Calculated properties

The (10-11) face of W6Ni7 in No. 166 (8.0 Å slab) was studied in vdW-DF3-opt1 (remark: doubtful: it includes the strain energy of another functional's geometry), where its surface energy σ equals 3.30 J/m2.

The (0 1 0) face of MoPt2Si2Ge in No. 26 (9.3 Å slab) was studied in r2SCAN, where its mean nearest-neighbour distance equals 2.430 Å, its height difference between the highest and lowest nuclei in the film equals 7.806 Å and its minimum nearest-neighbour distance equals 2.360 Å.

Ba4SrCa3Te8 in No. 166 was studied in PET-MAD-S 1.6 (machine-learned potential), where its volume per atom equals 38.5 Å³ per atom.

Within LDA, a nanosheet of NiCuS4 in No. 15 (1-layer slab) is found to have a work function of 5.11 eV.

La substituting for Sr in Sr2MgAg in Fm-3m (1 in 16) was studied in HSEsol, where its DOS within ~0.4 eV of EF equals 0.703 states/eV per atom.

A nanosheet of Bi5SbSe2Te7 in No. 8 (thickness of 2 layers) was studied in LDA, where its electron affinity equals 4.65 eV.

Within SevenNet-0 (machine-learned potential), Hf4Mn2Ir4NiPtAl4 in No. 121 is found to have a S-wave velocity of the polycrystalline material of 0.956 km/s and a ΘD (elastic) of 130.8 K.

Within HSE06, a (010)-oriented slab of Sc3Ta2NbC6 (thickness ≈ 14 Å, indexed as {11-20} in the underlying hexagonal cell, Zr substituted for the outermost Sc) is found to have a computed Eg of 0.00 eV.

Zr2NiGeSi in No. 12 was studied in LDA, where its DOS within ~0.4 eV of EF equals 0.554 states/eV per atom.

A neutral fluorine interstitial defect in ordered Hg0.5Zn0.5Se in No. 31 (calculated in a cell of 32 atoms) was studied in PBEsol, where its maximum host-atom displacement equals 0.308 Å.

The (1 1 0) face of VRh3Ga2 in No. 123 (8.0 Å slab) was studied in PBEsol, where its surface energy σ equals 1.97 J/m2.

Within PET-OMat-S (machine-learned potential), TiVMn2S8 in No. 2 (remark: doubtful: it includes the strain energy of another functional's geometry) is found to have an E_f of -0.80 eV/atom.